Computed values

With DFT (r2SCAN), we obtain for a neutral zinc antisite on the platinum site (Zn_Pt) (7-fold site) in Ba3Pt4Zn7 intermetallic in P-1 (28-atom cell, from the pure elements) a formation energy of 1.69 eV.
With SevenNet-0 (machine-learned potential), we obtain for a neutral vacant indium site (Va_In) (site 2 of 2) in Au12CuIn3 intermetallic in P4/mmm (32-atom cell, from the pure elements) a formation energy of 0.62 eV.